When SrRh2Sn2 (space group I4/mmm) is calculated with r2SCAN meta-GGA, the Fermi-level DOS projected onto Sr 4d orbitals (per eV per Sr atom) is 0.25, the Fermi-level DOS projected onto Rh 4d orbitals (per eV per Rh atom) is 0.34, the Fermi-level DOS projected onto Sn 5s orbitals (per eV per Sn atom) is 0.032 and the Fermi-level DOS projected onto Sn 5p orbitals (per eV per Sn atom) is 0.25.

We ran r2SCAN meta-GGA on AlMn₈NbHf₂ (space group P3m1, No. 156) and found that its Fermi-level DOS projected onto Hf 5d orbitals (per eV per Hf atom) is 0.73, its Fermi-level DOS projected onto Nb 4d orbitals (per eV per Nb atom) is 1.10, its Fermi-level DOS projected onto Mn 3d orbitals (per eV per Mn atom) is 0.60 and its Fermi-level DOS projected onto Al 3p orbitals (per eV per Al atom) is 0.20.